{"compound": "Ni4B3", "space_group": "#20", "method": "DFT-r2SCAN", "magnetization M [Bohr magnetons per atom]": 0.00}
{"compound": "TiCuGaGe", "space_group": "#47", "method": "DFT-r2SCAN", "magnetization M [Bohr magnetons per atom]": 0.00}
{"compound": "YSi3", "space_group": "#187", "method": "r²SCAN+rVV10", "magnetization M [Bohr magnetons per atom]": 0.00}
{"compound": "AlB2", "space_group": "#191", "method": "r²SCAN+rVV10", "magnetization M [Bohr magnetons per atom]": 0.00}